{"formula": "europium iron silicide (EuFe2Si2)", "sg": "No. 139", "xc": "PBEsol", "remark": "doubtful", "unit-cell edge length a [angstrom]": 3.925, "c-axis length [angstrom]": 9.767}
{"formula": "MgSnN2", "sg": "Pna21", "case": "(100) surface, 11.8 Å film", "xc": "HSE06", "electron affinity (EA) [eV]": 4.04}
{"formula": "Ta2Si", "sg": "I4/mcm", "case": "Pt substituting for Si, 1 in 8", "xc": "r2SCAN+SOC", "substitution energy [eV]": 0.42}
{"formula": "Sr-Ca-Ag compound Sr2CaAg3", "sg": "No. 164", "case": "(10-10) facet, 4.6 Å film", "xc": "PBEsol", "density of states within about 0.2 eV of the Fermi energy [states/eV per atom]": 0.626}
{"formula": "Zr5Sb4", "sg": "P63/mcm", "case": "Hf substituting for Zr (7-fold site), 5% Hf", "xc": "r2SCAN", "density of states within about 0.4 eV of the Fermi energy [states/eV per atom]": 0.556}
{"formula": "calcium copper zinc germanide (Ca2CuZn4Ge3)", "sg": "No. 115", "case": "neutral Ge vacancy defect (v_Ge) (4-fold site), 30-atom cell", "xc": "r2SCAN", "mean outward displacement of first-shell atoms from the defect site [angstrom]": -0.624, "maximum host-atom displacement [angstrom]": 2.291}
{"formula": "In3B3P5As", "sg": "No. 156", "case": "Ga at the B position (Ga_B) (next to 3 As and 1 P), 1 in 9", "xc": "LDA", "density of states within about 0.4 eV of the Fermi energy [states/eV per atom]": 0.110}
{"formula": "titanium gallium aluminum nitride (Ti4GaAlN2)", "sg": "No. 187", "xc": "TASK", "theoretical band-gap energy [eV]": 0.00}
{"formula": "copper gallium germanide (CuGaGe)", "sg": "No. 216", "case": "(1 1 0) facet, 4.1 Å film", "xc": "HISS+SOC", "remark": "doubtful", "density of states within about 0.2 eV of the Fermi energy [states/eV per atom]": 0.336}
{"formula": "Ca5Ge3H", "sg": "No. 69", "case": "Bi at the Ge position (Bi_Ge) (9-fold site), 1 in 12", "xc": "PBEsol", "substitution energy [eV]": -0.33}
{"formula": "L21 MnCu2In", "xc": "LDA", "density of states within about 0.2 eV of the Fermi energy [states/eV per atom]": 0.369, "avg. Fermi velocity v_F [10⁵ m/s]": 7.227, "spin polarization around the Fermi energy [%]": -8.61, "maximum local spin moment [Bohr magnetons]": 3.448}
{"formula": "WMo2Co2", "sg": "I4mm", "case": "(110) surface, 4.4 Å film", "xc": "PBEsol+DMFT", "long-time d-shell moment in the paramagnet (maximum over sites) [Bohr magnetons]": 0.234, "maximum short-time (τ = 0) d-shell moment [Bohr magnetons]": 1.809, "quasiparticle mass enhancement": 1.279}